Simulation summary

DFT-r2SCAN predicts that pyrite-type palladium diarsenide has a density of states within about 0.4 eV of the Fermi level of 0.219 states/eV per atom, a shear modulus (Hill average) of 63.21 GPa, a Young's modulus (Hill average) of 161.5 GPa, an elastic constant C11 of 250.1 GPa, an elastic constant C12 of 56.33 GPa and an elastic constant C44 of 47.18 GPa.
DFT-r2SCAN predicts that tritungsten carbide [Pnma] (on the lattice of Cr3C) has a density of states within about 0.4 eV of the Fermi level of 0.365 states/eV per atom.
r2SCAN+rVV10 gives bismuth dioxide [P4₂/mnm] (started as rutile) a density of states within about 0.4 eV of the Fermi level of 0.342 states/eV per atom and an energy relative to the fluorite structure of -56.30 meV/atom.
DFT-PBE predicts that Zr₅Mn₅Si₆ [P31m] has a density of states within about 0.4 eV of the Fermi level of 0.732 states/eV per atom, a spin polarisation near the Fermi level of -8.19 % and a largest spin moment on one atom of 2.862 μB.
DFT (LDA) gives Hf₅NbN₆ [C2/m] a density of states within about 0.4 eV of the Fermi level of 0.297 states/eV per atom.
DFT-PBE predicts that ordered W₀.₁₂₅Mo₀.₈₇₅N [Cm] (+1.5% biaxial strain in the (010) plane) has a density of states within about 0.4 eV of the Fermi level of 0.435 states/eV per atom, an energy relative to the unstrained cell of 9.780 meV/atom and a mean in-plane stress, positive in tension of 10.18 GPa.
DFT (LDA) gives InB₂As₃ [P6̄m2] (at 2 GPa) a density of states within about 0.4 eV of the Fermi level of 0.295 states/eV per atom.
DFT (LDA) predicts that HfTi₅N₆ [C2/m] has a density of states within about 0.4 eV of the Fermi level of 0.396 states/eV per atom.
rVV10 predicts that WRe₃O₁₂ [Pmm2] (-0.8% uniaxial strain along [100]) (remark: doubtful) has a density of states within about 0.4 eV of the Fermi level of 0.338 states/eV per atom.
rev-vdW-DF2 gives MoTeO₆ [Pmn2₁] (-0.5% biaxial strain in the (010) plane) (remark: doubtful) a density of states within about 0.4 eV of the Fermi level of 0.168 states/eV per atom.
DFT-PBEsol gives La2Zn17 [R-3m] a density of states within about 0.4 eV of the Fermi level of 0.269 states/eV per atom.
DFT-PBEsol predicts that ZrCuAl₄ [Cmme] has a density of states within about 0.4 eV of the Fermi level of 0.549 states/eV per atom.
DFT-PBE predicts that HfPtS₂Te₂ [Cm] has a density of states within about 0.4 eV of the Fermi level of 0.219 states/eV per atom.
GFN1-xTB (tight binding) predicts that NbTi₂MoS₈ [P6̄m2] (+1.6% uniaxial strain along [11-20]) has a density of states within about 0.4 eV of the Fermi level of 0.630 states/eV per atom, an energy relative to the unstrained cell of 1.573 meV/atom and a uniaxial stress, positive in tension of 1.690 GPa.
PW91 predicts that Ni5AuZn6 [Pmmm] has a density of states within about 0.4 eV of the Fermi level of 0.342 states/eV per atom.
DFT (LDA) predicts that Mn3TlTe3 [P63/m] has a density of states within about 0.4 eV of the Fermi level of 0.685 states/eV per atom, a spin polarisation near the Fermi level of 60.76 % and a largest spin moment on one atom of 1.171 μB.